Calculated properties

Q: What does HSE06 ΔSCF on r²SCAN+rVV10 geometries give for a Cl atom (bonded to Al, and to Al of the surface; Cl-Al 2.28 Å, Cl-surface Al 2.29 Å) of intact adsorbed AlCl3 on clean amorphous Al$_2$O$_3$ (areal coverage of 0.90 per square nanometer) (remark: not checked against measurements; one small patch, and a learned potential made the glass; partly dissociated, with a bond stretched by over 18%; a bond of the surface opens)?
A: The Cl 2p3/2 binding energy shift relative to Cl bonded to Al in gas-phase AlCl$_3$ is -0.45 eV.

Task: estimate the DD-PBE0 on HSE06 geometries result for osmium replacing gallium ($\mathrm{Os_{Ga}}$) in IGZO in P2/m (Ga and Zn ordered in rows, charge 0, spin 3/2, about Cs symmetry, nucleus: Os with 5 O at 1.95 to 2.22 Å, part of the defect and with the most spin) (remark: transition-metal guests' couplings missed their lab check; the orbital term is left out, and may be large; the isotropic part lacks core polarization).
Answer: ¹⁸⁹Os anisotropic hyperfine parameter b (A$_∥$ = a + 2b) -31.9 MHz